| compound | space group | case | functional | remark | result |
|---|---|---|---|---|---|
| zinc-blende GeSi | F-43m | Ca on Si's site, ordered model, neutral, Ca relaxed off the site | r2SCAN + T-matrix and Boltzmann transport | this method missed its lab check; rough, as its electronic state depends on the k-points; the real, disordered material conducts heat much less well; rough, as an atom is too loosely held to be harmonic; sensitive to a small gap between the defect's levels | lattice thermal conductivity at 300 K (1e17 defects/cm³) 126 W/(m K); lattice thermal conductivity at 300 K (1e18 defects/cm³) 114 W/(m K); lattice thermal conductivity at 300 K (1e19 defects/cm³) 72.5 W/(m K); lattice thermal conductivity at 300 K (1e20 defects/cm³) 28.1 W/(m K) |
| strontium-doped HfO<sub>2</sub> in the polar Pca2_1 phase, Sr on 3.12% of cation sites with compensating V_O on 1.56% of O sites | - | (001) film, biaxial strain ε = -2%, one quasi-random cation arrangement in a Hf<sub>31</sub>SrO<sub>63</sub> cell | HSE06 on r2SCAN+rVV10 geometries | not checked against measurements | computed band gap (counting any defect levels) 5.39 eV |
| amorphous InGaZnO4 with 6.9 OH per nm² | - | surface Ga atom (bonded to 3 O, and to Br of the adsorbate; 1.1 Å below the adsorbate-free surface's top heavy atom) beside reacted HBr (split into Br (on Ga) and H (on O)), coverage 0.86 per nm² | PBEsol ΔSCF on r2SCAN+rVV10 geometries | its lab check passed, but had no case like this; one small patch, and a learned potential made the glass; the surface is metastable, as it has a lower form; its calibration, in a metal, may not carry over; other products may be lower | core-level Ga 2p3/2 binding energy (from the vacuum level of the adsorbate-free surface, calibrated to one measured line) 1122.22 eV |
| TiN(001)–amorphous HfO<sub>2</sub>–TiN(001) junction | - | Ti atom (bonded to 6 N at 2.09 to 2.13 Å; 4.2 Å into the electrode from the electrode's outer plane) in a stack | r2SCAN ΔSCF | atoms' shifts narrowly missed their lab check; one small model of the interface; the stack has a lower, rebuilt form | core-level Ti 2p3/2 binding energy (from the Fermi level, calibrated to one measured line) 455.17 eV; core-level Ti 2p binding-energy shift (relative to the mean line inside the electrode) -0.01 eV |
| germanium-I | - | Au<sub>Ge</sub>, net magnetization 0 μB (q = +1), 1 μB (q = 0) | r2SCAN meta-GGA | the spin is unsure; depends on the cell's size; such values missed their lab check | relaxation energy (charge +1, from the geometry of charge 0) 0.03 eV; Huang Rhys factor (charge +1, from the geometry of charge 0) 5.1; effective phonon energy (charge +1, along the +1/0 configuration coordinate) 6 meV; relaxation energy (charge 0, from the geometry of charge +1) 0.03 eV; Huang Rhys factor (charge 0, from the geometry of charge +1) 4.1; effective phonon energy (charge 0, along the +1/0 configuration coordinate) 8 meV |
| reaction AlH(acac)* → AlH* + acac* on Al-terminated RuAl(100) | - | acac: acetylacetonate | harmonic transition-state theory on RPBE//rev-vdW-DF2 | an earlier saddle may be higher; the saddle is mainly another motion than the bond's breaking | log10 of the forward rate constant in s⁻¹ (200 °C) 1.6; log10 of the forward rate constant in s⁻¹ (300 °C) 3.9; log10 of the forward rate constant in s⁻¹ (400 °C) 5.5; log10 of the backward rate constant in s⁻¹ (300 °C, per site at unit coverages) 11.3 |
| W in the Σ5 (001) twist grain boundary of FCC Rh | - | 0.72 nm² per solute atom | GGA-PBEsol | the same calculation in r2SCAN missed its lab check | segregation energy from a substitutional site in bulk Rh (negative if bound) (most stable site) -0.18 eV |
| Co–Cd pair (neutral atoms, isolated) | - | lowest electronic state found, classical scattering, repulsive part of the potential, vs. center-of-mass energy | scalar-relativistic LDA | not checked against measurements | momentum-transfer cross section (at 100 eV) 4.22 Å²; momentum-transfer cross section (at 300 eV) 2.62 Å²; momentum-transfer cross section (at 1000 eV) 1.42 Å²; momentum-transfer cross section (at 3000 eV) 0.771 Å² |
| electron-impact dissociative attachment of CHF=CF gas producing C<sub>2</sub>HF + F⁻ | - | parent molecule: 1,2-difluorovinyl radical | ωB97M-V//ωB97X-D3(BJ) | not checked against measurements | thermochemical threshold energy at 0 K -0.97 eV |
| Mo2N | I41/amd | Mn migration by the vacancy mechanism, on Mo's site, paired with a vacancy of Mo | optB86b-vdW on r2SCAN geometries | not checked against measurements; the host's order may not be its lowest; the perfect host can distort, which makes this less sure; a lower path may be missing; activation energies built on it missed their lab check | migration barrier (along [100]) 2.37 eV; upper bound on the migration barrier (in all three dimensions) 2.57 eV; top of the highest hop in which the guest moves (above the lowest guest-vacancy pair) 0.72 eV |
| amorphous Al2O3 with 7.2 F per nm² | - | surface Al atom (bonded to F and 4 O, and to O of the adsorbate; 1.7 Å below the adsorbate-free surface's top heavy atom) beside intact adsorbed iPrOH, coverage 0.90 per nm² | HSE06 ΔSCF on r2SCAN+rVV10 geometries | its lab check passed, but had no case like this; one small patch, and a learned potential made the glass; the surface is metastable, as it has a lower form; its calibration, in a metal, may not carry over | core-level Al 2p3/2 binding energy (from the vacuum level of the adsorbate-free surface, calibrated to one measured line) 81.84 eV |
| Ruddlesden-Popper-type Ca<sub>2</sub>TiO<sub>4</sub> | - | (001)-oriented film, -2% in-plane biaxial strain, Pbca phase, ideal RP cell axes, a ≤ b | DFT-LDA | the same calculation in r2SCAN+rVV10 missed its lab check; r2SCAN+rVV10 missed a lab check of how strain shifts anatase's soft mode | soft-mode frequency along a 113 cm-1; soft-mode frequency along b 113 cm-1; soft-mode frequency along c 318 cm-1; soft-mode share of the ionic permittivity along a 0.29; soft-mode share of the ionic permittivity along b 0.29; soft-mode share of the ionic permittivity along c 0.13 |
| non-crystalline SiO<sub>2</sub> with 4.1 surface OH groups per square nanometer | - | reaction [C2H2N3]* + Hf(NMe2)4 → NMe2* + [C2H2N3]Hf(NMe2)3 (Hf(NMe2)4 = tetrakis(dimethylamido)hafnium) at a full inhibitor layer of 1,2,4-triazole (bound by triazole + OH* → C2H2N3* + H2O; 3.4 per nm²), less one molecule per cell,, 1.45 nm² supercell, gas pressure 10 Pa | transition-state theory on ωB97M-V//r2SCAN+rVV10 | not checked against measurements; one patch of a glass that a learned potential made; the slab has a lower form; with estimated vibrations | log10 of the net rate per site in s⁻¹, ignoring competing reactions (150 °C) 4.1; log10 of the net rate per site in s⁻¹, ignoring competing reactions (250 °C) 2.9; log10 of the net rate per site in s⁻¹, ignoring competing reactions (350 °C) 1.7 |
| O vacancy in the vicinity of the a-InGa<sub>3</sub>Zn<sub>2</sub>O<sub>8</sub>/a-HfO<sub>2</sub> interface | - | 1.0 Å into the amorphous HfO2 from interface 1, total charge 0, reaction: the O vacancy + H2 → 2 H on its cations | r2SCAN + harmonic transition-state theory | one path at one site in one model; the H2 is bound to the site; only H's modes are counted; no tunnelling; not checked against measurements | kinetic isotope effect on the reverse rate, hydrogen over deuterium (at 125 °C) 1.4; kinetic isotope effect on the reverse rate, hydrogen over deuterium (at 400 °C) 1.4 |
| clean W(110) surface | - | C atom (bonded to H and 2 C, and to W of the surface; C-C 1.45 to 1.46 Å, C-surface W 2.19 Å; one of 2 alike) of intact adsorbed pyridine, surface coverage 0.88 nm⁻² | r2SCAN+rVV10 | - | bond length C-H 1.08 Å; height above the adsorbate-free surface's top heavy atom 2.3 Å |
| θ-CuAl2 | I4/mcm | Si on Cu's site | RPBE | not checked against measurements | relaxation volume 3.6 Å³; slope of the formation energy with tensile biaxial strain in the (001) plane -3 meV/%; slope of the formation energy with tensile strain under uniaxial stress along [100] -1 meV/% |
| clean Mo(110) surface | - | reaction C6H17N2Si* + H2 → SiMe2(NMe2)2 + H* at a full inhibitor layer of bis(dimethylamino)dimethylsilane (bound by SiMe2(NMe2)2 → SiC6H17N2* + ½ H2; 2.0 per nm²), simulation cell cross-section 1.54 nm² | r2SCAN+rVV10 | - | lower bound on the transition state's imaginary frequency 983 cm-1; zero-point correction to the transition-state energy (relative to the separated reactants) 0.10 eV |
| bulk tetragonal (P42/nmc) HfO2 | - | - | one-shot HSE06 on r2SCAN+rVV10 orbitals and geometries | not checked against measurements | energy relative to the bulk monoclinic (P21/c) phase 155.5 meV per cation |
| Si<sub>3</sub>N<sub>4</sub> in non-crystalline form | - | reaction Si-N + H2S → Si-SH + H-N of one molecule with one Si-N bond, representative scissile bond of 1.65 Å, attacked Si center 4-fold coordinated by N, departing N 2-fold by Si with a bond angle of 129° | transition-state theory on r2SCAN+rVV10 | not checked against measurements; a learned potential made the glass; other bonds change too; the highest of 2 saddles; the attacked bond doesn't fully break; the search may have missed a lower form; no tunnelling or back reaction | log10 of the prefactor in s⁻¹ (including the zero-point term, 900 °C) 12.7 |
| decomposition of adsorbed CoH(PF<sub>3</sub>) to adsorbed CoH and adsorbed PF<sub>3</sub> on Co/Si-terminated CoSi(100) | - | - | harmonic transition-state theory on rev-vdW-DF2 | this method missed its lab check on barriers; no saddle, as the path falls straight to the products | log10 of the forward rate constant in s⁻¹ (200 °C) 12.0; log10 of the forward rate constant in s⁻¹ (300 °C) 12.0; log10 of the forward rate constant in s⁻¹ (400 °C) 12.0; log10 of the backward rate constant in s⁻¹ (300 °C, per site at unit coverages) 12.3 |
| Pd-for-Pt substitution in a freestanding 1T-phase PtS<sub>2</sub> monolayer | - | - | rev-vdW-DF2 | - | most stable charge with Fermi level in mid gap 0.00 e |
| amorphous MgSiO3 | - | reaction Si-O + HF → Si-F + H-O of one molecule with one Si-O bond, at one 1.62 Å bond picked for a low product, with the attacked Si bonded to 4 O, and the leaving O to 1 Si and 2 Mg at angles of 91° and 170° to the bond, before the molecule comes | r2SCAN+rVV10 | a learned potential made the glass | Bader charge of the attacked Si 3.21 e; Bader charge of the leaving O -1.64 e |
| SrHfO<sub>3</sub> with the perovskite structure | - | single-domain P21/m film, (001) orientation, biaxial strain of -2%, a ≤ b in pseudocubic notation, fixed cell at 0 K | r2SCAN+rVV10 with PBEsol's Born charges and ε∞ | not checked against measurements | lowest principal static permittivity 21.8; middle principal static permittivity 23.6; highest principal static permittivity 34.7 |
| ordered In<sub>0.125</sub>Al<sub>0.875</sub>N | #8 | La<sub>In</sub>, atomically ordered alloy | DD-RSH-CAM | - | distance from the La atom to its nearest neighbour, N (charge +2) 2.21 Å; displacement of the La atom from the lattice site (charge +2) 0.16 Å; distance from the La atom to its nearest neighbour, N (charge +1) 2.23 Å; displacement of the La atom from the lattice site (charge +1) 0.17 Å; distance from the La atom to its nearest neighbour, N (charge 0) 2.25 Å; displacement of the La atom from the lattice site (charge 0) 0.04 Å |